Q: What does r2SCAN give for TiNbB3 (Cmcm)?
A: The formation energy is -0.99 eV per atom.